The Li_Ga–Fe_Ga complex in gallium nitride (charge 0, spin 5/2, about C1 symmetry, nucleus: Fe with 4 N at 1.85 to 1.95 Å, part of the defect and with the most spin) was studied in PBEsol on HSE06 geometries (remark: transition-metal guests' couplings missed their lab check; the ground state is unsure; may be spin-contaminated; not a gapped ground state in this method; the orbital term is left out, and may be large), where its isotropic ⁵⁷Fe hyperfine coupling constant A_iso equals -9.14 MHz and its ⁵⁷Fe dipolar hyperfine parameter A_dip (A∥ = A_iso + 2A_dip) equals -1.73 MHz.